Computed values

GdRhIn$_{2}$ [Cmcm, #63]; r²SCAN; elastic constant (C11): 133 GPa; elastic constant (C12): 68.7 GPa; elastic constant (C13): 96.3 GPa; elastic constant (C22): 130 GPa; elastic constant (C23): 74.2 GPa; elastic constant (C33): 108 GPa
Pt2CuSn [I4/mmm]; r²SCAN; volume: 15.5 Å³/atom